{"compound": "BaCdPbP2", "space_group": "R-3m", "method": "DFT-r2SCAN", "volume [Å³ per atom]": 28}
{"compound": "monoclinic ScZr₃MoTc₇", "space_group": "Cm", "method": "DFT-r2SCAN", "bulk modulus [GPa]": 216}